Task: estimate the HSE06 result for orthorhombic SnPb2S3 in Immm, orthorhombic (started as Imm2) (remark: doubtful: the cell's symmetry or starting geometry may have kept it from a lower structure).
Answer: energy relative to the Immm phase 0.00 meV atom⁻¹

Task: estimate the SCAN+rVV10 result for orthorhombic GaAu3 in Pnma, orthorhombic (remark: doubtful: it includes the strain energy of another functional's geometry).
Answer: energy relative to the Immm phase -33.30 meV atom⁻¹

Task: estimate the r2SCAN result for Cu3ZnAl2 in P4/mmm (remark: doubtful: it includes the strain energy of another functional's geometry).
Answer: energy relative to the Immm phase 5.39 meV atom⁻¹

Q: What does HSE06 give for cubic MoTa2Ti in F-43m, cubic (remark: doubtful: it includes the strain energy of another functional's geometry)?
A: The energy relative to the Immm phase is 103.9 meV atom⁻¹.

Task: estimate the HSE06 result for tetragonal MoNb2Al in P4/mmm, tetragonal (remark: doubtful: it includes the strain energy of another functional's geometry).
Answer: energy relative to the Immm phase -34.72 meV atom⁻¹